First-principles data

Formula	Symmetry	Case	Functional	Remark	Result
2H-MoTe₂	P6₃/mmc, No. 194	chlorine replacing tellurium	HSE06	this charge state isn't settled	nearest-neighbour distance dNN of Cl (neighbour: Mo), charge -1 2.42 Å; off-centre displacement of the Cl atom at charge -1 0.18 Å
Si(NH₂)₃-NHSiH₃ + H2O reaction in aqueous solution (Si–N cleavage, silicon nitride cluster model)	-	3 further explicit waters, in pure water, associative path	ωB97M-V/SMD//B3LYP-D4	this method missed its lab check	electronic energy change from the isolated reactants to intermediate 3 (adduct) -43.4 kJ/mol; electronic energy of the fourth transition structure (breaking of the Si–N bond) measured from the reactants at infinite separation -29.6 kJ/mol; Eel(product complex) − Eel(separated reactants) -94.3 kJ/mol
the reaction SiCl(CH3)2* → SiClCH3* + CH3* on Ir(111)	-	-	r2SCAN+rVV10//rev-vdW-DF2	the same calculation in rev-vdW-DF2 missed its lab check	Ea from the adsorbed reactant 0.43 eV
YRhGa	Pnma	r2SCAN structure, axes b < a < c	LAK	-	ballistic conductance per unit area across the (111) plane 0.564 ×10¹⁵ S/m²